Calculated properties

C12H12Cl3N2Sb in P-1 | r2SCAN+rVV10 | E_f -0.18 eV/atom
C4O12PbSr3 in R32 | r²SCAN | effective hole mass parallel to the ab plane 4.2 m₀ | m_h* (∥ c) 4.8 m₀